formula & symmetry & case & method & remark & bulk elastic modulus [GPa] \\
\hline
Sc3CuPt & P2/m & 1 + 1 superlattice & PET-MAD-S 1.6 (machine-learned potential) & - & 88 \\
tetragonal Cr$_4$AlGa & P4/mmm & 1 + 1 superlattice & GGA-PBEsol & doubtful & 184 \\